Simulation summary

crystal & symmetry & case & functional & remark & top zone-centre optical mode [cm-1] \\
\hline
Ca1 Pt2 Y1 & P4/mmm & +0.75% uniaxial strain parallel to [001] & r²SCAN & without LO-TO splitting & 230 \\